Calculations on CsCl-type CuTi (initial structure: CsCl type) with BLYP (remark: doubtful: it includes the strain energy of another functional's geometry) yield an energy per atom referenced to the P-6m2 structure of -124.7 meV/atom.
Calculations on intermetallic TiTa in Cmmm, #65 with PW91 (remark: doubtful: it includes the strain energy of another functional's geometry) yield an energy per atom referenced to the P-6m2 structure of -87.12 meV/atom.